Calculated properties

With DFT (PBEsol), we obtain for manganese(II,III) oxide (Mn3O4) (space group Fdd2) (uniaxially strained by -2.4% along [001], zero transverse strain) a computed smallest direct gap of 0.690 eV.
Calculations on Co3SeSi2S (space group R3m) with PET-OMat-S (machine-learned potential) yield a formation energy of -0.2 eV per atom.
Calculations on WMoO6 (space group P21) (under biaxial strain of +1.6% in the (001) plane) with DFT (PBEsol) yield a lowest optical phonon at the zone centre (negative if imaginary) of 37.44 cm⁻¹.
Calculations on PdNiSi2 (space group P21/m) with WC yield a computed band gap of 0.0 eV.